Simulation summary

We ran HSE06 hybrid DFT on ordered In₀.₅Al₁.₅NP (space group P3m1) (remark: doubtful: it includes the strain energy of another functional's geometry) and found that its enthalpy of formation is -0.4 eV per atom.

When MnNiSn (space group P6₃/mmc) is calculated with r2SCAN meta-GGA, the enthalpy of formation is -0.2 eV per atom.

We ran DFT (PBEsol) on Pt2Ag5 (space group C2/m) and found that its enthalpy of formation is 0.0 eV per atom.

When an isolated sheet of V₃S₂ (space group I4/mmm) (1 layer) is calculated with r²SCAN+D3(BJ), the enthalpy of formation is -0.8 eV per atom.

When LaY₅As₃P₃ (space group Cm) is calculated with WC (remark: doubtful: it includes the strain energy of another functional's geometry), the enthalpy of formation is -1.6 eV per atom.

When Hf3Co2PtGe3 (space group Amm2) is calculated with DFT (PBEsol), the enthalpy of formation is -0.8 eV per atom.

We ran DFT (PBEsol) on VWTaC₃ (space group P3m1) and found that its enthalpy of formation is -0.3 eV per atom.

We ran HSE06 hybrid DFT on Cs₂SrMnBr₆ (space group P3̄m1) and found that its enthalpy of formation is -1.9 eV per atom.

When SrGa₆ (space group P4/mmm) is calculated with r2SCAN meta-GGA, the enthalpy of formation is -0.3 eV per atom.

We ran r2SCAN meta-GGA on SrPdGa₄ (space group Cmcm) and found that its enthalpy of formation is -0.5 eV per atom.

When Ba₂FeNbO₆ (barium ferroniobate) (space group Fm3̄m) is calculated with DFT (PBEsol) (remark: not the ground state), the enthalpy of formation is -2.6 eV per atom.

We ran MS-PBEl on Mo2VReTe8 (space group Pmm2) (remark: doubtful: it includes the strain energy of another functional's geometry) and found that its enthalpy of formation is -0.2 eV per atom.